Q: What does ωB97X give for CdI2-type SiS2 ([11-20] axis strained uniaxially by -0.5%)?
A: The calculated bandgap energy is 6.84 eV.

Q: What does PET-OMAD-S (machine-learned potential) give for Mg4TiSiO8 (space group #216)?
A: The aggregate shear-wave velocity V_S is 5.194 km s⁻¹ and the elastic-constant Debye temperature T_D is 797.4 K.